{"formula": "amorphous phase of InGaZnO₄ (270 K/ps quench)", "case": "O atom (bonded to 2 In and 1 Zn; 3.51 Å from the defect) at interstitial H (charge -1; as a hydroxyl; nearest metals In at 2.7 Å, In at 2.8 Å, Ga at 3.2 Å, In at 3.5 Å and Zn at 3.5 Å)", "xc": "LAK on r²SCAN geometries", "remark": "such values missed their lab check; a learned potential made the glass; it may ionize in a larger cell; metals trap two of the electrons, and in HSE06 such forms are almost never as stable as charge +1", "¹⁷O QCC (C_Q) [MHz]": 5.18}
{"formula": "amorphous indium gallium zinc oxide with an atomic ratio of In:Ga:Zn = 1:1:4", "case": "O atom (bonded to 4 Zn; 3.42 Å from the defect) at interstitial H (charge +1; as a hydroxyl; nearest metals Zn at 2.5 Å, Zn at 2.5 Å, Zn at 2.6 Å, Zn at 2.7 Å and Ga at 3.2 Å)", "xc": "r2SCAN", "remark": "such values missed their lab check; a learned potential made the glass", "¹⁷O QCC (C_Q) [MHz]": 2.46, "EFG asymmetry parameter η": 0.88}
{"formula": "amorphous In-Ga-Zn oxide (In:Ga:Zn = 3:1:2)", "case": "O atom (bonded to 3 In and 1 Zn at 1.99 to 2.24 Å), defect-free, quenched sample 3", "xc": "r2SCAN", "remark": "such values missed their lab check; a learned potential made the glass", "¹⁷O QCC (C_Q) [MHz]": 2.52, "EFG asymmetry parameter η": 0.83}
{"formula": "amorphous indium gallium zinc oxide with an atomic ratio of In:Ga:Zn = 2:1:2", "case": "O atom (bonded to 3 In and 1 Zn; 2.91 Å from the defect) at an O vacancy holding one H (charge +1; as H on metal; the missing O was bonded to 1 In and 2 Ga; nearest metals Ga at 2.1 Å, Ga at 2.4 Å, In at 2.7 Å, Zn at 3.2 Å and Zn at 3.2 Å)", "xc": "LAK on r²SCAN geometries", "remark": "such values missed their lab check; a learned potential made the glass", "¹⁷O QCC (C_Q) [MHz]": 2.19}
{"formula": "amorphous In-Ga-Zn oxide (In:Ga:Zn = 4:1:1)", "case": "O atom (bonded to 3 In and 1 Zn at 2.10 to 2.34 Å), defect-free, quenched sample 4", "xc": "r²SCAN with semicore states", "remark": "such values missed their lab check; a learned potential made the glass", "¹⁷O QCC (C_Q) [MHz]": -4.22}
{"formula": "amorphous indium gallium zinc oxide with an atomic ratio of In:Ga:Zn = 1:4:1", "case": "O atom (bonded to 1 In and 2 Ga; 3.04 Å from the defect) at an O vacancy (charge +2; the missing O was bonded to 1 In and 2 Ga; nearest metals Ga at 2.6 Å, In at 2.7 Å, Ga at 3.1 Å, Ga at 3.3 Å and Zn at 3.4 Å)", "xc": "HSE06 on r²SCAN geometries", "remark": "such values missed their lab check; a learned potential made the glass; includes a lasting rearrangement of the glass", "¹⁷O QCC (C_Q) [MHz]": 3.55}
{"formula": "amorphous Ga-Zn oxide (Ga:Zn = 1:5)", "case": "O atom (bonded to 1 Ga and 3 Zn; 2.82 Å from the defect) at an O vacancy (charge 0; the missing O was bonded to 4 Zn; nearest metals Zn at 1.5 Å, Zn at 1.6 Å, Zn at 2.3 Å, Zn at 2.4 Å and Zn at 3.6 Å)", "xc": "LAK on r²SCAN geometries", "remark": "such values missed their lab check; a learned potential made the glass", "¹⁷O QCC (C_Q) [MHz]": -3.04}
{"formula": "amorphous oxide of In and Ga in the atomic ratio 1:5", "case": "O atom (bonded to 1 In and 2 Ga at 1.86 to 2.16 Å), defect-free, quenched sample 2", "xc": "r²SCAN with semicore states", "remark": "such values missed their lab check; a learned potential made the glass", "¹⁷O QCC (C_Q) [MHz]": 5.68}
{"formula": "amorphous oxide of In and Ga in the atomic ratio 1:1", "case": "O atom (bonded to 1 In and 2 Ga; 3.36 Å from the defect) at interstitial H (charge -1; as H on metal; nearest metals In at 1.7 Å, In at 2.0 Å, Ga at 3.2 Å, Ga at 3.5 Å and In at 3.5 Å)", "xc": "HSE06 on r²SCAN geometries", "remark": "such values missed their lab check; a learned potential made the glass; usually not the lowest form at this charge; includes a lasting rearrangement of the glass", "¹⁷O QCC (C_Q) [MHz]": 6.47}
{"formula": "amorphous indium gallium zinc oxide with an atomic ratio of In:Ga:Zn = 2:1:1", "case": "O atom (bonded to 2 In and 1 Ga; 3.37 Å from the defect) at an O vacancy holding one H (charge +1; as H on metal; the missing O was bonded to 2 Ga and 1 Zn; nearest metals Ga at 1.8 Å, Zn at 1.9 Å, Ga at 2.6 Å, Ga at 2.7 Å and Ga at 3.7 Å)", "xc": "r2SCAN", "remark": "such values missed their lab check; a learned potential made the glass; the sign means little, as η is near 1", "¹⁷O QCC (C_Q) [MHz]": 4.35, "EFG asymmetry parameter η": 1}
{"formula": "amorphous In-Ga-Zn oxide (In:Ga:Zn = 1:1:2)", "case": "O atom (bonded to 1 Ga and 3 Zn at 1.89 to 2.19 Å), defect-free, quenched sample 2", "xc": "LAK on r²SCAN geometries", "remark": "such values missed their lab check; a learned potential made the glass", "¹⁷O QCC (C_Q) [MHz]": 2.33}
{"formula": "amorphous indium gallium zinc oxide with an atomic ratio of In:Ga:Zn = 3:1:1", "case": "O atom (bonded to 3 In; 2.75 Å from the defect) at interstitial H (charge -1; as H on metal; nearest metals In at 1.8 Å, In at 2.2 Å, Ga at 2.6 Å, In at 2.8 Å and In at 3.4 Å)", "xc": "LAK on r²SCAN geometries", "remark": "such values missed their lab check; a learned potential made the glass; usually not the lowest form at this charge; includes a lasting rearrangement of the glass", "¹⁷O QCC (C_Q) [MHz]": -2.15}
{"formula": "amorphous In₂O₃ (a-In₂O₃)", "case": "O atom (bonded to 4 In at 2.10 to 2.38 Å), defect-free, quenched sample 2", "xc": "r2SCAN", "remark": "such values missed their lab check; a learned potential made the glass; the sign means little, as η is near 1", "¹⁷O QCC (C_Q) [MHz]": -2.25, "EFG asymmetry parameter η": 0.97}